DFT results

| crystal | space group | system | method | remark | result |
|---|---|---|---|---|---|
| hexagonal Mo3Se6TaTe2 | P-6m2 | - | HSE06 | - | density of states within about 0.4 eV of the Fermi level 0.237 states/eV per atom |
| rhombohedral HfI6Na2 | R-3 | two-dimensional structure, 1 layer | PET-OMat-S+D3(BJ) (machine-learned potential) | - | cleavage energy 0.2 J/m² |
| monoclinic Co2HfZn2Zr | Pm | - | vdW-DF2 | doubtful: it includes the strain energy of another functional's geometry | energy of mixing from ZrCoZn and HfCoZn in the Cmcm structure 0.453 meV/atom |
| ClSbSe | - | iodine atom occupying a chlorine lattice site (I_Cl) in a sheet, 1 in 12 | r2SCAN+D3(BJ) | - | substitution energy 0.5 eV |